a shorted capacitor of polar (Pca21) Hf0.5Zr0.5O2 (001) between O-ended RuO2(100) electrodes (8 cation planes thick, ordered alloy, rutile RuO2 strained to fit the film, abrupt single-domain model, polarization counted from cubic fluorite, with 1/2 O removed and 1/2 N added for each outermost cation at its top interface, polarized away from the top interface) was studied in LDA on r²SCAN+rVV10 geometries (remark: not checked against measurements; an electrode reconstructed; an energy is sensitive to spin; the reference film became distorted at an interface; includes any change in the interface's reconstruction), where its energy change from the stoichiometric interface (relative to O2 and N2 at 0 K, uncorrected) equals 2.61 eV per O replaced.